DFT results

crystal  space group  functional  volume per atom [Å3/atom]
InGaNAs  P3m1, #156  DFT-r2SCAN  19.0